Simulation summary

| compound | space group | system | theory | remark | surface formation energy [J m⁻²] | expt. |
|---|---|---|---|---|---|---|
| delafossite AgInO2 | R-3m | (11-20) surface, 4.9 Å film | MACE-MPA-0 (machine-learned potential) | - | 0.84 | - |
| PtCuAl$_{4}$ | I422 | (1 0 0) facet, slab thickness = 12.3 Å | DFT-r2SCAN | doubtful: it includes the strain energy of another functional's geometry | 1.42 | - |
| tetragonal zirconia | - | (1 0 0) facet, slab thickness = 5.4 Å | SevenNet-l3i5 (machine-learned potential) | - | 1.53 | ZrO2 (tetragonal, P42/nmc): mean surface energy = 0.9 J/m² (powder, nanostructure, surface enthalpy, nanocrystalline, area from XRD crystallite size, oxide melt solution calorimetry) |
| CsCl-type nickel monoaluminide | - | (1 1 0) facet, slab thickness = 18.4 Å | DFT-PBE | - | 1.59 | - |
| YCu | Pm$\bar{3}$m | (1 1 0) facet, slab thickness = 14.8 Å | DFT-PBE | - | 1.05 | - |
| PbFCl-type yttrium oxychloride | - | (1 0 0) facet, slab thickness = 3.9 Å | MACE-MPA-0 (machine-learned potential) | - | 0.35 | - |
| Heusler TiFe$_{2}$Sn | Fm$\bar{3}$m | (1 1 0) facet, slab thickness = 6.3 Å | SevenNet-l3i5 (machine-learned potential) | - | 1.29 | - |
| TiPtSi$_{2}$ | Pmc2$_{1}$ | (0 1 0) facet, slab thickness = 13.3 Å | DFT-PBE | - | 1.46 | - |
| AuInSn | I4mm | (110) surface, 7.0 Å film | DFT-PBE | - | 0.31 | - |
| C54-titanium disilicide | - | (1 0 0) facet, slab thickness = 3.6 Å | PET-OMat-S (machine-learned potential) | - | 1.88 | - |
| TaNb2Ru9 | P-3m1 | (0001) surface, 6.7 Å film | DFT-PBEsol | - | 2.68 | - |
| CuAl$_{3}$ | C2/m | (0 1 0) facet, slab thickness = 8.4 Å | DFT-r2SCAN | - | 1.03 | - |